Computed values

formula  space group  method  remark  energy relative to the composition-weighted average of Pd2Ge and Pd2Si in their P-62m forms [meV atom⁻¹]
Pd6SiGe2  P-6  RPBE  doubtful: it includes the strain energy of another functional's geometry  4.400
Pd6Si2Ge  P-6  GGA-PBE  doubtful: it includes the strain energy of another functional's geometry  -14.91